Computed values

compound; system; functional; remark; result
the reaction Hf(NH2)Cl* → Hf(NH)Cl* + H* on Hf/N-terminated HfN(100); -; r²SCAN+rVV10//rev-vdW-DF2; "the same calculation in rev-vdW-DF2 missed its lab check; the program warned about an electronic state; the barrier may be too low, as DFT didn't follow the whole path"; activation barrier from the adsorbed reactant 0.83 eV
the reaction CH3CHCH2* → CH3CHCH* + H* on Al/Rh-terminated RhAl(110); -; RPBE//rev-vdW-DF2; -; "activation barrier from the adsorbed reactant 0.71 eV; energy of the transition state relative to the gas-phase reactant 0.51 eV"
reaction CH₃CHC* → CH₂CHC* + H* on Ru/Si-terminated CsCl-type RuSi(110); -; RPBE//rev-vdW-DF2; -; activation barrier from the adsorbed reactant 1.53 eV
the reaction SiH2Cl2* → SiH2Cl* + Cl* on Ni/Si-terminated NiSi(111) precovered with 2.6 Si per nm²; 1.16 nm² cell; rev-vdW-DF2; this method missed its lab check on clean surfaces' barriers; "activation barrier from the adsorbed reactant 0.92 eV; reverse activation barrier from the separately adsorbed products 1.63 eV; energy of the transition state relative to the gas-phase reactant 0.53 eV"
reaction AlH(dmap)* → Al(dmap)* + H* on Al-terminated θ-CuAl2(001); dmap: 1-dimethylamino-2-propoxide; optB88-vdW//rev-vdW-DF2; "the same calculation in rev-vdW-DF2 missed its lab check; the saddle has no imaginary mode on a rigid slab; the surface itself rearranges"; activation barrier from the adsorbed reactant 0.56 eV
the reaction Ti(HBr)NBr3* → TiNBr3* + HBr* on N/Ti-terminated TiN(100); -; optB88-vdW//rev-vdW-DF2; "the same calculation in rev-vdW-DF2 missed its lab check; freeing the products takes more than this barrier; only an estimate, as no saddle converged; a reactant or product has no intact minimum"; activation barrier from the adsorbed reactant 0.16 eV
Rh(111): cyclo[C(C)CHCHCHCH]* → cyclo[C(C)CCHCHCH]* + H*; -; rev-vdW-DF2; this method missed its lab check; activation barrier from the adsorbed reactant 1.14 eV
CHNH₂* ⟶ CHNH* + H* at the Si-terminated (011) facet of PtSi (lattice constants b < a < c); -; rev-vdW-DF2; this method missed its lab check; activation barrier from the adsorbed reactant 0.85 eV